First-principles data

We ran HSE on Cu₃La₃Sb₄ in I4̄3d and found that its calculated energy band gap is 0.53 eV.